Within B3LYP-D4/C-PCM with 12 explicit outer waters, [Ga(NH3)4(H2O)2]3+ in water (singlet with an octahedral ligand arrangement) is found to have an avg. d(Ga–NH3) of 2.064 Å, an average Ga–O distance to the coordinated water molecules of 2.083 Å, a hydrogen-bond number NHB (donor: solute, acceptor: outer waters) of 9 and a total number of HBs accepted from the outer solvating waters of 1.